{"formula": "Ga3In2P5", "sg": "No. 5", "xc": "PET-MAD-S 1.6 (machine-learned potential)", "ΔH_f [eV atom⁻¹]": -0.45}